Simulation summary

Crystal  Case  Functional  Remark  Result
a-InGaZnO4 cooled at a rate of 3 × 10¹² K/s  O atom (bonded to 1 In, 1 Ga and 1 Zn at 1.86 to 2.08 Å), defect-free, quenched sample 3  DFT (r2SCAN)  such values missed their lab check; a learned potential made the glass  quadrupole coupling C_Q of ¹⁷O 4.38 MHz; field-gradient asymmetry η 0.29
amorphous-phase Ga2O3  O atom (bonded to 3 Ga; 2.91 Å from the defect) at an O vacancy holding one H (charge -1; as H on metal; the missing O was bonded to 3 Ga; nearest metals Ga at 1.7 Å, Ga at 1.9 Å, Ga at 2.3 Å, Ga at 3.4 Å and Ga at 3.6 Å)  HSE06 on r2SCAN geometries  such values missed their lab check; a learned potential made the glass; metals trap two of the electrons, and in HSE06 such forms are almost never as stable as charge +1  quadrupole coupling C_Q of ¹⁷O 5.56 MHz
amorphous-phase In2O3  O atom (bonded to 4 In at 2.11 to 2.21 Å) (the higher in coupling of 2 such), defect-free, quenched sample 2  DFT (r2SCAN)  such values missed their lab check; a learned potential made the glass  quadrupole coupling C_Q of ¹⁷O 2.01 MHz; field-gradient asymmetry η 0.74
amorphous 1:3:6 indium-gallium-zinc oxide  O atom (bonded to 3 Zn at 1.86 to 1.92 Å) (the higher in coupling of 2 such), defect-free, quenched sample 1  HSE06 on r2SCAN geometries  such values missed their lab check; a learned potential made the glass  quadrupole coupling C_Q of ¹⁷O 4.69 MHz